Calculations on a substitutional Sr impurity at the Si site in alpha-silicon nitride in P31c (on the 6c site with 4 N neighbours at a mean 1.74 Å) with r2SCAN (remark: this charge state isn't settled) yield a distance between Sr and its nearest neighbor N in the +3 charge state of 2.48 Å, an off-center displacement of Sr (charge state +3) of 2.10 Å, a distance between Sr and its nearest neighbor N in the 0 charge state of 2.40 Å, an off-center displacement of Sr (charge state 0) of 2.21 Å, a distance between Sr and its nearest neighbor N in the -1 charge state of 2.42 Å and an off-center displacement of Sr (charge state -1) of 2.23 Å.